Simulation summary

MgZrGa₂ (P4/mmm); GGA-PBEsol; product of resistivity and electron mean free path, averaged over directions: 14.38 10⁻¹⁶ Ω m²; ρ_0λ within the basal plane: 14.94 10⁻¹⁶ Ω m²; (ρλ)_c: 13.38 10⁻¹⁶ Ω m²; Hill-averaged Poisson ratio: 0.220; aggregate compressional wave velocity V_P: 5.435 km/s; polycrystalline transverse sound velocity: 3.255 km/s
ThSi2-type YSi₂ (I4₁/amd); HISS; DOS near E_F (about ±0.2 eV): 0.274 states/eV per atom